Simulation summary

| Compound | Space group | Case | Theory | Quadrupole coupling eQVzz/h of ⁶⁹Ga [MHz] | Net spin on the atom (in its Voronoi cell) [electrons] |
|---|---|---|---|---|---|
| wurtzite GaN | P63mc | interstitial N, charge +2, spin 1/2, about C1 symmetry, nucleus: Ga with 4 N at 1.88 to 2.05 Å, 2.7 Å from the atom with the most spin | DD-PBE0 on HSE06 geometries | 69.7 | 0.032 |